Simulation summary

Crystal & Space group & System & Functional & Remark & Ionisation energy [eV] \\
\hline
ScSbSe3 & - & sheet & r²SCAN & - & 5.58 \\
SnTeS$_{4}$ & - & v$_{\mathrm{Sn}}^{0}$ defect in a sheet, 36-atom cell & HSE & - & 6.61 \\
Ca$_{2}$SCl$_{2}$ & R$\bar{3}$m, no. 166 & 2D slab, 2 layers & DFT-LDA & - & 7.38 \\
(100)-oriented Ca$_{2}$SnS$_{4}$ surface & Pbam, no. 55 & 17.6 Å film & sX-LDA & - & 5.96 \\
Fr2SnI4 & I4/mmm & (001) surface, 9.6 Å film & r²SCAN & - & 4.23 \\
(100)-oriented CrSnO$_{4}$ surface & I$\bar{4}$m2, no. 119 & 7.6 Å film & HISS & doubtful: this k-mesh is coarse for a metal & 7.81 \\
(001)-oriented SrAuP surface & P2$_{1}$3, no. 198 & 13.1 Å film & HSE & - & 3.99 \\
(100)-oriented Ca$_{3}$Ag$_{2}$F$_{8}$ surface & P2/m, no. 10 & 13.3 Å film & HSE & doubtful: the cell may not be fully relaxed & 6.79 \\
RaCd2P2 & I4/mmm & (100) surface, 8.5 Å film & mTASK & - & 3.24 \\
(001)-oriented Y$_{2}$SnTe$_{4}$ surface & C2/m, no. 12 & 20.3 Å film & HSE & - & 5.40 \\
SrSO$_{3}$ (strontium sulphite) & P2$_{1}$/m, no. 11 & (010) surface, 7.9 Å film & HSE06@PBE & - & 6.61 \\
MgZnO2 & P4/nmm & (100) surface, 6.0 Å film & r²SCAN & - & 4.88 \\
Bi2Se2Te & R3m & sheet, 1 layer & rVV10 & doubtful & 5.59 \\
(100)-oriented Ga$_{2}$BN$_{3}$ surface & Imm2, no. 44 & 5.9 Å film & GGA-PBEsol & - & 5.50 \\
PH4I & P4/nmm & sheet, 3 layers & TASK & - & 7.06 \\
(010)-oriented Ba$_{3}$Sc$_{2}$Bi$_{4}$ surface & C2/m, no. 12 & 9.9 Å film & HSE & - & 3.68 \\